Computed values

cubic perovskite potassium magnesium trifluoride, Cu_{Mg}, x_Cu = 25% by PBEsol -> total spin moment per cell 1 Bohr magnetons, maximum local spin moment 0.767 Bohr magnetons
trigonal ordered Mo0.5W0.5S0.5Se1.5 in P3m1, V_{W} (q = 0), 24-atom host supercell by LDA (remark: doubtful) -> total spin moment per cell 0.017 Bohr magnetons
NaMnO2 in P2/c, neutral Mn vacancy, 32-atom cell by PBE -> total spin moment per cell 1 Bohr magnetons, maximum local spin moment 3.009 Bohr magnetons
cadmium gallium oxide spinel, Cd_{Ga} (q = 0), 28-atom host supercell by PBE (remark: doubtful: the moment doesn't fit the electron count, so bands are partly filled on this k-mesh) -> total spin moment per cell 0.760 Bohr magnetons, maximum local spin moment 0.128 Bohr magnetons
1T-hafnium disulphide, Sb_{Hf}, +3% biaxial strain in the (0001) plane, 1/9 doping by revPBE (remark: doubtful: the moment doesn't fit the electron count, so bands are partly filled on this k-mesh) -> total spin moment per cell 0.691 Bohr magnetons, maximum local spin moment 0.091 Bohr magnetons
Fe2PCl, Si substituting for P in a sheet, 25% Si by PBEsol (remark: doubtful: differences from other cells or methods may come from unequal k-meshes, smearings or other settings) -> total spin moment per cell 17.34 Bohr magnetons, maximum local spin moment 2.123 Bohr magnetons
trigonal In5AlN6 in P3m1, V_{In} (q = 0) (site 1 of 5), 36-atom host supercell by r2SCAN -> total spin moment per cell 3 Bohr magnetons
orthorhombic copper iron tin sulfide in Fmm2, Ge_{Sn}, site fraction 1/4 by PBE -> total spin moment per cell 0.001 Bohr magnetons, maximum local spin moment 3.104 Bohr magnetons